Calculated properties

ZnSe, lithium substitutional on zinc (LiZn), q = -1, point group Td
functional: RPBE at r2SCAN's lattice
Li–Se separation averaged over 4 neighbours of the defect's lithium atom (64-site supercell, single-k-point sampling): 2.430 Å